Calculated properties

Compound	Space group	Functional	Density of states within about 0.4 eV of the Fermi level [states/eV per atom]
C11b Cr2Al	I4/mmm	HISS	0.397